Computed values

N12 run on IrPdCuAl in F-43m finished: volume = 13.3 Å³/atom
r2SCAN+D3(BJ) run on As2Se3 in C2/m, No. 12, +3% uniaxial strain along [100] finished: softest optical mode frequency at q = 0 (negative if unstable) = 44.82 cm-1
DFT (PBEsol) run on WVTiC3 in P-6 finished: formation energy per atom = -0.14 eV atom⁻¹
hybrid DFT (HSE06) run on ZrMnAu4 in C2/m finished: formation energy per atom = -0.49 eV atom⁻¹
DFT (r2SCAN) run on YNbO4 in I41/amd, +4.5% shear strain between [100] and [001] finished: ΔE vs. the undeformed cell = 3.027 meV per atom, tangential stress = 1.458 GPa
DFT (r2SCAN) run on ordered Ba0.5Sr0.5Au2 in C2/m, No. 12 finished: DOS near E_F (about ±0.4 eV) = 0.341 states/eV per atom
PET-OMat-S (machine-learned potential) run on Ta2AuZn in P4/mmm, No. 123 finished: softest optical mode frequency at q = 0 (negative if unstable) = 80.48 cm-1
SevenNet-0 (machine-learned potential) run on LiSrCuCl6 in P312 finished: volume = 24.7 Å³/atom